Computed values

CrB-type YSi (Cmcm) was studied in PBEsol, where its crystallographic density Dx equals 4.61 g cm⁻³ and its DOS at EF equals 0.53 per eV per atom. When it is measured, the density is 4.5 g/cm³ (Bf).